Calculations on Sr₂CaSbCl₃ (P4/mmm) with PBEsol+D3 yield a CBM effective mass of 0.40 m_e. Calculations on NaLuAs₂O₇ (C2) with r2SCAN+D3(BJ) yield a CBM effective mass of 0.47 m_e. With GLLB-SC, we obtain for Mg₃CdAs₈ (C222) a CBM effective mass of 0.17 m_e. With HSE06+D3(BJ), we obtain for LaHI₂ (P6₃/mmc) a CBM effective mass of 0.91 m_e. With r2SCAN+D3(BJ)-ATM, we obtain for Ba₃P₂Se₈ (R-3m) a CBM effective mass of 0.25 m_e. Calculations on LaPbO₂Br (I4mm) with r2SCAN meta-GGA yield a CBM effective mass of 0.47 m_e. Calculations on PbHg4Se2Te3 (I-4m2) with HISS yield a CBM effective mass of 0.13 m_e. Calculations on AuPbAsO₄ (P-1) with BLYP yield a CBM effective mass of 0.64 m_e.